First-principles data

Sr$_3$Ge$_3$H$_2$ (space group C2/m, monoclinic) by r2SCAN+rVV10 -> plasma frequency anisotropy ω$_p$,max/ω$_p$,mid 6.9
Th$_2$CuTe$_6$ (space group P2$_1$/m, monoclinic) by r2SCAN+rVV10 -> plasma frequency anisotropy ω$_p$,max/ω$_p$,mid 15.3
BiYLaO$_2$ (space group C2/m, monoclinic) by r2SCAN+rVV10 -> plasma frequency anisotropy ω$_p$,max/ω$_p$,mid 18.5
AuTe₂Br (space group Cmcm) by r2SCAN+rVV10 -> plasma frequency anisotropy ω$_p$,max/ω$_p$,mid 1.4
W$_4$RbS$_8$ (space group P$\bar{1}$, triclinic) by r2SCAN+rVV10 -> plasma frequency anisotropy ω$_p$,max/ω$_p$,mid 6.9
BiLuLaO$_2$ (space group P4/mmm, tetragonal) by r2SCAN+rVV10 -> plasma frequency anisotropy ω$_p$,max/ω$_p$,mid 1.0
Ta$_2$PdS$_6$ (space group C2/m, monoclinic) by r2SCAN+rVV10 -> plasma frequency anisotropy ω$_p$,max/ω$_p$,mid 2.9
KMo4S8 (space group P-1) by r2SCAN+rVV10 -> plasma frequency anisotropy ω$_p$,max/ω$_p$,mid 5.2